At the MACE-MPA-0 (machine-learned potential) level, the (100) face of ZrTiO4 (P-421m) (7.1 Å thick film) shows a surface energy of 0.80 J/m2. According to r2SCAN, the (11-20) face of MgPb3SnS5 (R3m) (4.0 Å thick film) has a surface energy of 0.17 J/m2. At the MS-B86bl level, the (11-20) face of TaNiSi (R-3m) (5.8 Å thick film) (remark: doubtful: it includes the strain energy of another functional's geometry) shows a surface energy of 2.18 J/m2. According to PBEsol, the (11-20) surface of TaVCrC2 (R3m) (8.9 Å film) has a surface energy of 3.39 J/m2.